We ran r²SCAN on antisite Si on the N sublattice neighboring Hf incorporated on the Si sublattice in β-trisilicon tetranitride (charge +3, Cs symmetry, local vibrational mode: the 3rd highest of 3 found about its light atoms, mostly of atoms other than the defect's Si, in a phonon gap) (remark: its lab check passed, but had no case like this; further local modes may be missing; may lie within the host's longitudinal optical band) and found that its harm. freq. is 762 1/cm and its harmonic wavenumber for ²⁸Si → ³⁰Si isotopic substitution at the Si atom of the defect is 762 1/cm.

When PH<sub>3</sub> on clean monoclinic HfO<sub>2</sub>(-111) (adsorbed as the whole molecule, 0.76 per square nanometre) is calculated with RPA@PBEsol//r2SCAN+rVV10 (remark: not checked against measurements), the electronic adsorption energy ΔE<sub>ads</sub>, exothermic negative is -0.68 eV.

We ran PBE0-D3(BJ)/SMD//B3LYP-D4 on H<sub>3</sub>O⁺-promoted acid hydrolysis of the Si–N bond at the Si(OH)<sub>2</sub>-NH unit of the silicon nitride model ring Si(OH)<sub>2</sub>NH(SiH<sub>2</sub>NH)<sub>2</sub> in water (with 3 extra explicit water molecules and 1 M etchant, via an associative route) (remark: this method missed its lab check; in ωB97M-V/SMD it lies below a neighboring minimum, so is no barrier from that side) and found that its Gibbs free energy of TS2 (2 H transfers) relative to the separated reactants at 25 °C is 30.9 kJ/mol and its ΔG(TS3, Si–N cleavage) vs. separated reactants at 25 °C is 40.9 kJ/mol.

We ran RPBE on tin cluster containing 3 atoms, supported on copper(111) (lowest-lying isomer found, unreacted with the support) (remark: the same calculation in r2SCAN+rVV10 missed its lab check) and found that its E<sub>b</sub>/n relative to isolated adatoms (positive = attractive) is 0.26 eV, its binding energy of one atom to the rest of the adsorbed cluster, relative to an isolated adatom (positive if bound) is 0.44 eV and its average energy per atom needed to remove all atoms of the cluster from the surface to vacuum as free atoms is 3.09 eV.